Calculated properties

crystal	symmetry	theory	calculated max. energy gap near E$_F$ [eV]	calculated ε(lowest unoccupied) − ε(highest occupied) [eV]
K2Be2AsP	P-6m2	hybrid DFT (HSE06)	1.602	1.602